## Ca4Nb2O9 [P21/c]
HSE06 results
calculated min. direct gap: 4.99 eV
calculated Eg^SOC: 4.95 eV

## KLiO [P4/nmm]
HSE06 results
calculated min. direct gap: 5.10 eV

## Mg2O2Cl2 [P-3m1, #164]
HSE06 results
calculated min. direct gap: 5.39 eV

## VIO5 [P21, #4]
r2SCAN+rVV10 results
calculated min. direct gap: 2.64 eV

## Al22Mg7O40 [C2, #5]
HSE06 results
calculated min. direct gap: 6.41 eV

## GaRbH3 [P-62m, #189]
HSE06 results
calculated min. direct gap: 4.27 eV

## LiSbSeS [Pnma]
HSE06 results
calculated min. direct gap: 2.29 eV

## W2KO4F5 [P2/c, #13]
HSE06+D3 results
calculated min. direct gap: 5.34 eV
calculated Eg^SOC: 4.40 eV
D_calc: 5.48 g/cm³
decomposition energy ΔEd (compound minus competing phases): 18 meV per atom

## MoW2PbCs2O12 [C2, #5]
HSE06 results
calculated min. direct gap: 3.85 eV

## Na4Ag2MnCl8 [I4/mmm]
HSE06 results
calculated min. direct gap: 3.34 eV

## MoCu4O5 [P-43m, #215]
HSE06 results
calculated min. direct gap: 3.81 eV
calculated Eg^SOC: 3.54 eV
D_calc: 2.98 g/cm³
decomposition energy ΔEd (compound minus competing phases): 45 meV per atom

## InCd3CuS5 [C2, #5]
HSE06 results
calculated min. direct gap: 1.11 eV
calculated Eg^SOC: 1.10 eV

## WBS4 [P1, #1]
HSE06+D3 results
calculated min. direct gap: 2.50 eV
calculated Eg^SOC: 2.21 eV
D_calc: 4.90 g/cm³
decomposition energy ΔEd (compound minus competing phases): 24 meV per atom

## AlCuSrBaO3Te [P4/nmm, #129]
HSE06+D3 results
calculated min. direct gap: 1.99 eV
calculated Eg^SOC: 1.74 eV
D_calc: 6.41 g/cm³
decomposition energy ΔEd (compound minus competing phases): 69 meV per atom

## CuEr2KS4 [Cmcm, #63]
HSE06 results
remark: 4f levels left out
calculated min. direct gap: 2.12 eV

## AcNaTe2 [R-3m, #166]
HSE06 results
calculated min. direct gap: 2.92 eV
calculated Eg^SOC: 2.00 eV

## MgLu2S4 [Fd-3m, #227]
HSE06 results
calculated min. direct gap: 2.88 eV

## Al4Zn4Cd3Se12 [P1, #1]
HSE06 results
calculated min. direct gap: 2.95 eV

## xenotime-type LuAsO4
HSE06 results
calculated min. direct gap: 5.98 eV
calculated Eg^SOC: 5.98 eV

## Ca2MgIn2As2Te2 [P63/mmc]
r2SCAN+rVV10 results
calculated min. direct gap: 0.88 eV

## BaHg3ZnTe5 [P212121]
HSE06 results
calculated min. direct gap: 0.85 eV

## Al2GaInN4 [I-42m, #121]
HSE06 results
calculated min. direct gap: 3.13 eV
calculated Eg^SOC: 3.12 eV

## Bi2O3 [Pnma]
HSE06 results
calculated min. direct gap: 3.19 eV
observed: Bi2O3 (β, tetragonal, P-421c): band gap = 2.58 eV

## BaSe3S4 [P3, #143]
HSE06 results
calculated min. direct gap: 2.12 eV